Simulation summary

rhombohedral GeAs₂Se₄ in R3̄m, rhombohedral by rev-vdW-DF2 -> E_form -0.2 eV per atom
Ba2SrWO6 in R-3 by hybrid DFT (HSE06) -> E_form -2.8 eV per atom
Pt2Mo-type MoNi2 in Immm by DFT (r2SCAN) -> E_form 0.0 eV per atom
Hf15Ge16Bi in Cm by DFT (r2SCAN) -> E_form -0.5 eV per atom
ScCo3C in Pm-3m by r2SCAN+rVV10 -> E_form -0.2 eV per atom
orthorhombic La₃Zn₃Ga₂ in Cmcm, orthorhombic by r2SCAN+rVV10 -> E_form -0.5 eV per atom
tetragonal HfPd₆Sn in P4/mmm, tetragonal by DFT (r2SCAN) -> E_form -0.7 eV per atom
orthorhombic Bi₂W₂O₉ in Pbcn, orthorhombic by r2SCAN+rVV10 -> E_form -2.0 eV per atom